HfTi2Te (space group Pnma); r²SCAN; average QTAIM atomic volume of Hf 19.1 Å³; average QTAIM atomic volume of Ti 15.2 Å³; average QTAIM atomic volume of Te 29.1 Å³